First-principles data

With r2SCAN, we obtain for Sr2Pt2Au in Immm a heat of formation of -0.88 eV per atom.

With r2SCAN+U+rVV10, we obtain for PaVI6 in P-31m an electron effective mass of 12.00 m0.

With r2SCAN with spin–orbit coupling, we obtain for C4H4BrKN2O3 in P21/c a r2SCAN gap with SOC of 3.53 eV.

In the lab, CsSb (P212121) shows a density of 4.58 g/cm³ (X-ray). Calculations on beta-CsSb in P21/c with r2SCAN+rVV10 yield an E_hull of 0.0 meV atom⁻¹, an atomization energy per atom of 2.41 eV per atom, a mass per unit volume of 4.66 g cm⁻³ and a formation energy with SOC of -0.627 eV per atom.